Calculated properties

Formula & Space group & Case & Theory & Remark & Substitution energy E$_{sub}$ [eV] \\
\hline
Si$_2$CN$_4$ & Aea2 & $\mathrm{Ge_{C}}$ defect, 1 out of 4 & PET-OMAD-S (machine-learned potential) & - & 2.85 \\
Zr$_2$Ti$_2$VC$_5$ & R-3m & $\mathrm{P_{C}}$ defect (next to 3 Ti and 3 Zr), 1 out of 20 & DFT (PBEsol) & - & 0.51 \\
L12 TiAl$_3$ & Pm-3m & $\mathrm{Na_{Ti}}$ defect, 1 out of 8 & TM & - & 2.00 \\
BaSr$_2$AlO$_4$F & I4/mcm & $\mathrm{Bi_{Sr}}$ defect, 1 out of 8 & DFT (LDA) & doubtful: it includes the strain energy of another functional's geometry & 6.25 \\
ordered Hf$_{0.6}$Ti$_{0.4}$C & C2/m & $\mathrm{Nb_{Ti}}$ defect, 1 out of 6 & DFT (PBEsol) & - & 0.05 \\
ordered In$_{0.6}$Ga$_{0.4}$N & I-4m2 & $\mathrm{P_{N}}$ defect (next to 4 Ga), 1 out of 25 & DFT (PBEsol) & - & 1.12 \\
ordered BaZr$_{0.5}$Ti$_{0.5}$O$_3$ & Fm-3m & $\mathrm{In_{Ti}}$ defect, 1 out of 4 & DFT (PBEsol) & - & 7.07 \\
Na$_2$TiGeO$_5$ & P4/nmm & $\mathrm{Sb_{Ge}}$ defect, 1 out of 4 & optB86b-vdW & doubtful: it includes the strain energy of another functional's geometry & 2.46 \\
IrNiSi & F-43m & Ga substituting for Si, 1 in 8 & DFT (r2SCAN) & - & 1.62 \\
TaW$_2$MoP$_4$ & P-6m2 & $\mathrm{S_{P}}$ defect (next to 3 Ta and 3 W), 1 out of 16 & r²SCAN+SOC & doubtful: it includes the strain energy of another functional's geometry & 0.51 \\
In5P3S3 & Pm & Pb substituting for In (next to 1 P and 3 S), 1 in 15 & r²SCAN+rVV10 & doubtful: it includes the strain energy of another functional's geometry & 1.59 \\
gamma-GaSe & - & $\mathrm{In_{Ga}}$ defect (site 2 of 2), 1 out of 14 & PET-OMat-S+D3(BJ) (machine-learned potential) & - & 0.23 \\
Nb$_2$V$_2$C$_3$ & R3m & $\mathrm{Mn_{Nb}}$ defect (6-fold site), 1 out of 8 & DFT (PBEsol) & - & 2.04 \\
ordered BaMg$_{0.5}$Zn$_{1.5}$Si$_2$ & P-4m2 & $\mathrm{Ga_{Zn}}$ defect (4-fold site), 1 out of 12 & SG4 & doubtful: it includes the strain energy of another functional's geometry & -0.26 \\
ordered Cd$_{0.75}$Zn$_{0.25}$S$_{0.5}$Te$_{0.5}$ & Pm & $\mathrm{I_{S}}$ defect (next to 4 Cd), 1 out of 8 & hybrid DFT (HSE06) & doubtful: it includes the strain energy of another functional's geometry & 1.60 \\
Sr$_6$TaO$_8$ & Fm-3m & $\mathrm{Pb_{Sr}}$ defect, 1 out of 12 & r²SCAN+SOC & doubtful: it includes the strain energy of another functional's geometry & 2.20 \\
trirutile MgTa$_2$O$_6$ & - & $\mathrm{Pt_{Mg}}$ defect, 1 out of 4 & DFT (r2SCAN) & - & 7.32 \\
Cu3AsSe4 & P-43m & P substituting for Se, 1 in 16 & MACE-MPA-0 (machine-learned potential) & - & 0.35 \\
Sr$_2$VPO$_7$ & Cm & $\mathrm{Na_{Sr}}$ defect, 1 out of 6 & optB88-vdW & doubtful: it includes the strain energy of another functional's geometry & 5.21 \\
Cu2GeS3 & Imm2 & N substituting for S (next to 3 Cu and 1 Ge), 1 in 15 & DFT (LDA) & doubtful: it includes the strain energy of another functional's geometry & 1.48 \\
Sc$_3$CoIn$_3$Ge$_2$ & P31m & $\mathrm{As_{Ge}}$ defect, 1 out of 6 & DFT (LDA) & doubtful: it includes the strain energy of another functional's geometry & -0.19 \\
Ca$_2$PdNi$_3$As$_4$ & P-4m2 & $\mathrm{Au_{Pd}}$ defect, 1 out of 4 & DFT (PBEsol) & - & 0.78 \\
W2SnS4Se2 & P1 & As substituting for S (site 4 of 4), 1 in 16 & hybrid DFT (HSE06) & doubtful: it includes the strain energy of another functional's geometry & 1.56 \\
ZrSSe & P6$_3$mc & $\mathrm{Cl_{S}}$ defect, 1 out of 8 & rVV10 & - & -0.22 \\